## W2Be2C3 (#194), ion: Be, by: vacancy, directions: 1
r²SCAN (on a learned potential's structures, which DFT didn't relax again where its forces were small, with any size correction from that potential's own relaxations) results
beryllium vacancy migration energy: 0.88 eV